Simulation summary

WC gives K2RbTlCd2Si2S8 (P222) (remark: doubtful: it includes the strain energy of another functional's geometry) an enthalpy of mixing ΔH_mix from the I222 end members KTlCdSiS4 and KRbCdSiS4 of 1.259 meV per atom.